TM gives hexagonal Sr₃Ni in P6₃22, no. 182 a calculated bandgap energy of 0.0 eV.
sX-LDA gives rhombohedral Sr₂CuO₂I in R3̄m, no. 166 ((0001)-plane biaxial strain: -0.8%) a calculated bandgap energy of 3.6 eV.
HSE06 predicts that C12H12Br12 in P-1 has a calculated bandgap energy of 4.3 eV.
HISS gives orthorhombic Pd₂Cu₇Sn₃ in Imm2, no. 44 a calculated bandgap energy of 0.0 eV.
HSE06 gives rhombohedral NiGeO₃ in R3̄, no. 148 (cell parameters taken from NiTiO₃) (remark: doubtful: two programs disagree under PBEsol) a calculated bandgap energy of 4.4 eV.
HSEsol predicts that rhombohedral Se in R3̄m, no. 166 (under 2 GPa pressure) has a calculated bandgap energy of 0.0 eV. When Se (hexagonal tellurium structure) at ambient pressure is measured, the band gap is 1.8 eV (298 K).
HLE17 gives hexagonal CdSnSeTe in P6₃mc, no. 186 a calculated bandgap energy of 0.8 eV.
HSE06@PBE gives beta-Si₃N₄ in P6₃/m, no. 176 a calculated bandgap energy of 5.8 eV. As measured, Si3N4 (amorphous) has a band gap of 5.0 eV (approximate value).
r2SCAN predicts that monoclinic VF₄ in P2₁/c, no. 14 (ISPIN = 1) has a calculated bandgap energy of 0.0 eV.
r2SCAN predicts that hexagonal La₂Pt₈NiPd in P6/mmm, no. 191 ((101̄0)-plane biaxial strain: -2%) has a calculated bandgap energy of 0.0 eV.
sX-LDA gives BaSrCuAsO in Cm (remark: doubtful: a label or description may not fit the structure that was computed) a calculated bandgap energy of 1.0 eV.
PBEsol predicts that orthorhombic Zr₃B₄ in Immm, no. 71 has a calculated bandgap energy of 0.0 eV.
HSE06 predicts that orthorhombic Na₂SiSe₃ in Cmc2₁, no. 36 ((001)-plane biaxial strain: -1%) has a calculated bandgap energy of 3.3 eV.
HSE06 predicts that tetragonal WNi₂Ga in P4/mmm, no. 123 has a calculated bandgap energy of 0.0 eV.
r2SCAN gives Al3HfRh8 in P3m1 a calculated bandgap energy of 0.0 eV.
SCAN0 predicts that trigonal GaAl₃SbAs₃ in P3m1, no. 156 ((0001)-plane biaxial strain: +1.2%) has a calculated bandgap energy of 1.4 eV.